With r2SCAN, we obtain for an O atom (bonded to 1 In and 2 Ga; 3.01 Å from the defect) at an O vacancy (charge +2; the missing O was bonded to 1 In, 1 Ga and 2 Zn; nearest metals In at 2.4 Å, Zn at 2.5 Å, Zn at 2.8 Å, Ga at 3.0 Å and Ga at 3.3 Å) in amorphous In-Ga-Zn-O (In:Ga:Zn = 1:3:2) (remark: such values missed their lab check; a learned potential made the glass) a ¹⁷O C_Q of 4.38 MHz and a η (EFG) of 0.43.

With LDA, we obtain for polar orthorhombic (Pca21) Hf0.5Zr0.5O2 with Ce on 6.25% of the cation sites ((111) film at 0% biaxial strain, one quasi-random Hf15Zr15Ce2O64 cell, lowest unconstrained path found for polarization reversal in 32 formula units) (remark: not checked against measurements) a polarisation switching barrier of 39.3 meV per formula unit.

With rev-vdW-DF2//r²SCAN+rVV10, we obtain for the reaction [C2H5O]* + MoO2Cl2 → Cl* + [C2H5O]MoO2Cl* at a full inhibitor layer of ethanol (bound by EtOH → C2H5O* + ½ H2; 5.9 per nm²) on bare Mo(110) surface (A = 1.54 nm² per cell) (remark: not checked against measurements; other bonds change too) a reaction energy from the separated reactants to the adsorbed products of -2.87 eV.

With r²SCAN+rVV10, we obtain for isolated Ni atom on free-standing monolayer 1H-MoS₂ stretched biaxially by 6%, with two closest-spaced S vacancies on opposite faces (adsorbed state, relaxed) (remark: this method missed its lab check) a perpendicular distance from the mid-plane of the sheet of 0.29 angstrom.

Calculations on an In atom (neighbours O at 2.13, 2.15, 2.16, 2.17, 2.21 and 2.56 Å; nearest metal Ga at 3.03 Å; 4.56 Å from the defect) at an O vacancy (charge +1; the missing O was bonded to 1 In, 1 Ga and 1 Zn; nearest metals Ga at 1.6 Å, In at 2.3 Å, Zn at 2.6 Å, Ga at 3.4 Å and Zn at 3.5 Å) in amorphous In-Ga-Zn oxide (In:Ga:Zn = 2:1:1) with HSE06 on r²SCAN geometries (remark: a learned potential made the glass; this form is never the stable one in HSE06) yield a s contribution to the local spin moment in the PAW sphere of 0.002 electrons, a p component of the local spin magnetization in the PAW sphere of 0.000 electrons and a l = 2 spin population in the atom's PAW augmentation sphere of 0.000 electrons.

Calculations on a C atom (in C5H5Hf; bonded to H, 2 C and Hf; one of 5 alike) of the adsorbed product of the step O-H* + (O)2Hf(C5H5)(NMe2)* → (O)3Hf(C5H5)* + HNMe2 (earlier: HfCp(NMe2)3 binds at O-H and loses NMe2 as HNMe2, then the grafted group loses NMe2 as HNMe2 to another O-H) on hydroxylated (-111) face of monoclinic-phase HfO₂ bearing 2.3 terminal and 2.3 bridging OH groups per square nanometer (surface coverage 0.76 nm⁻²) with r²SCAN ΔSCF on r²SCAN+rVV10 geometries (remark: its lab check passed, but had no case like this; the product may have lower forms) yield a BE(C 1s) relative to E_vac of the surface prior to adsorption (single-line experimental calibration) of 290.09 eV.

Calculations on a vacancy–vacancy defect pair (V_{O}–V_{O}) in beta-gallium sesquioxide (C2/m, No. 12) (minimum-energy configuration at every charge state) with DD-r²SCAN (remark: its two charges lie on unlike sites or axes; not checked against measurements) yield a (2+/0) thermodynamic transition level above the valence band edge of 3.67 eV, a pressure coefficient of the (+2/0) transition level relative to the valence band maximum of -16 meV/GPa and a rate of change with pressure of EC − ET for the (+2/0) level of 61 meV/GPa.

With RPBE//rev-vdW-DF2, we obtain for scission of surface-bound CCHCHCHC into surface-bound CHCHC and CHC on Ru(10-11) an activation barrier relative to the adsorbed reactant of 1.16 eV.

Calculations on dissociative electron ionisation of an isolated CH₂(SiH₃)₂ molecule giving neutral SiH₃CH₂SiH₂, H⁺ and 2 outgoing electrons (parent molecule: 1,3-disilapropane) with ωB97M-V//ωB97X-D3(BJ) (remark: not checked against measurements) yield a thermochemical threshold Eth(0 K) of 17.38 eV.

With r²SCAN on r²SCAN+rVV10 geometries, we obtain for a Ta atom (bonded to 5 F and H) of intact adsorbed TaF5 on Si(100)-(2×1) with two H atoms per dimer, one at each end (surface coverage 0.85 nm⁻²) (remark: less sure, as electrons probably drifted into a level that the hole pulls down) a net Bader charge of the core-ionized tantalum atom, core-hole charge included of 2.98 e and an adsorbate's uptake of Bader electrons in response to core ionisation (overstates the charge transfer) of 0.30.

With TASK, we obtain for an O vacancy near the interface of SiO₂ on the polar faces of 4H-SiC (2.6 Å deep in amorphous SiO₂ measured from interface 1, SiO₂ on the (0001) Si face of 4H-SiC, site bonded to 2 Si atoms) (remark: one site in one model; shallow levels aren't counted) a stable charge state at the VBM of 4H-SiC of 2 e and a stable charge state at the CBM of 4H-SiC of 0.00 e.

With CCSD(T)//ωB97X-D3(BJ), we obtain for gaseous SiCl2Br2 (name: dibromodichlorosilane) a vertical ionization energy of 11.03 eV and an IP_ad of 10.55 eV.

Calculations on interstitial nitrogen in an a-Al₂O₃ stack contacted on both sides by TaN(001) electrodes, with an O excess of 4.8 nm⁻² (in the outermost electrode plane at interface 1, 8.0×10¹³ cm⁻²) with HSE06 (remark: one site in one model) yield a QTAIM atomic charge of N of -1.50 e.

With harmonic transition-state theory on optB88-vdW//rev-vdW-DF2, we obtain for the formation of Hhfac* and CH₃O* from hfac* and CH₃OH* on Rh(111) (Hhfac: hexafluoroacetylacetone (enol), hfac: hexafluoroacetylacetonate) (remark: the same calculation in rev-vdW-DF2 missed its lab check on barriers; a lower minimum lies just before the saddle; no saddle was found on the path) a log10(kf/s⁻¹) at 200 °C, per site at unit coverages of 11.2, a log10(kf/s⁻¹) at 300 °C, per site at unit coverages of 11.4 and a log10(kf/s⁻¹) at 400 °C, per site at unit coverages of 11.6.

Calculations on gaseous WF5(SMe) (name: pentafluoro(methanethiolato)tungsten) with ωB97X-D3(BJ) yield a length of the shortest bond between central W and ligand F of 1.832 angstrom, a maximum centre-to-ligand W–F distance of 1.869 angstrom, a distance between W and S of 2.316 angstrom, a smallest F–W–F bond angle of 84 degrees, a largest angle subtended at W by two F atoms of 170 degrees and a smallest angle subtended at tungsten by its fluorine and sulfur neighbours of 84 degrees.

Calculations on WF6 adsorbed on hydroxylated bixbyite In2O3(111), with 3.4 bridging OH per nm² (coverage 0.56 per nm², reacted: split into WF5 (on O) and F (on In), 1 W-F bond opened) with HSE06-D3//r²SCAN+rVV10 (remark: not checked against measurements; other products may be lower) yield a reaction energy for chemisorption from the gas, with reaction at the surface (negative = exothermic) of -2.67 eV.